First-principles data

Task: estimate the vdW-DF3-opt2 result for a neutral gallium vacancy in Ga3 Pd1 Rh2 Sc3 (P31m) (27-atom simulation cell, with respect to the elemental phases) (remark: doubtful: it includes the strain energy of another functional's geometry).
Answer: E_f 2.05 eV

Task: estimate the r2SCAN result for an iridium-on-ruthenium substitution in Ru1 Zn1 Zr2 (P4/mmm) (1 in every 8 substituted).
Answer: cell length a 3.272 Å, c 6.686 Å, doped-site bond distance d_avg, averaged over the 8 nearest neighbours 2.840 Å and volumetric strain based on volume per atom 0.094 %

Task: estimate the HSE06 result for the (101) surface of Hf2Rh2In (P4/mbm) (10.3 Å film) (remark: doubtful).
Answer: near-Fermi-level density of states (DOS, window half-width ≈ 0.2 eV) 0.481 states/eV per atom

Task: estimate the HSE06 result for the (10-10) surface of Hg2NbF6 (P-31m) (17.3 Å film) (remark: doubtful).
Answer: work function Φ 6.32 eV

Q: What does r2SCAN give for a nitrogen-on-oxygen substitution (next to 2 Ti and 1 W) in O4 Ti1 W1 (I-4m2) (12.5% N doping) (remark: doubtful: the cells may differ in a second way, such as a distortion that only some of them made, so their differences needn't come from the stated change)?
A: The c is 9.145 Å and the volumetric strain based on volume per atom is 6.252 %.

Task: estimate the r2SCAN result for a vanadium-on-tungsten substitution (site 2 of 2) in Mo4 Ta1 W3 (Pmmm) (1 in every 12 substituted).
Answer: cell length a 3.164 Å, b lattice parameter 4.482 Å, c 8.967 Å, doped-site bond distance d_avg, averaged over the 8 nearest neighbours 2.732 Å and volumetric strain based on volume per atom -0.478 %

Q: What does r2SCAN give for the (100) surface of Y3Pd2 (P4/mbm) (15.4 Å film)?
A: The work function Φ is 3.35 eV.

Task: estimate the optB88-vdW result for a rhenium-on-cobalt substitution in Co2 Ta1 (Fd-3m) (1 in every 16 substituted) (remark: doubtful: it includes the strain energy of another functional's geometry).
Answer: energy of substitution 0.27 eV